First-principles data

We ran r²SCAN molecular dynamics on the recoil ejection of Hf from the surface of bare (100)-oriented HfN surface (outward normal impulse on the hafnium atom, bound to the surface via 5 nitrogen neighbors and recessed 0.14 Å from the highest atom, recoil energy 10.5 eV, one trajectory in a 0.82 nm² cell at 0 K) and found that its pull-back force on Hf at 178.86 fs is 0.65 eV/Å and its pull-back force on Hf at 226.57 fs is 0.51 eV/Å.